1. Ta-doped InGaZnO₄ (R3m, 25% of In sites substituted, 3.1×10²¹ cm⁻³), Ga/Zn layer-ordered crystal, periodic neutral dopants, pristine r2SCAN cell, no SOC: TASK on r²SCAN geometries (remark: not checked against measurements; dopant states pin the Fermi level, so the carrier count is an estimate) mean energy of the minority-spin Ta d level in the conduction band (above the valence band edge) 5.91 eV, bottom of the minority-spin Ta d level in the conduction band (above the valence band edge) 4.99 eV, top of the minority-spin Ta d level in the conduction band (above the valence band edge) 7.43 eV, filling of the minority-spin Ta d level in the conduction band 0.0 %, share on Ta of the minority-spin Ta d level in the conduction band 51 %
2. β-Ga₂O₃ (C2/m) containing Ta_Ga defects at 9.5×10²⁰ cm⁻³ (2.5% of all Ga sites), neutral dopant in a periodic supercell, site coordinated by 6 O, undoped r2SCAN lattice parameters, without SOC: TASK on r²SCAN geometries (remark: not checked against measurements) mean energy of the minority-spin Ta d level in the conduction band (above the valence band edge) 6.08 eV, bottom of the minority-spin Ta d level in the conduction band (above the valence band edge) 5.69 eV, top of the minority-spin Ta d level in the conduction band (above the valence band edge) 6.41 eV, filling of the minority-spin Ta d level in the conduction band 0.0 %, share on Ta of the minority-spin Ta d level in the conduction band 64 %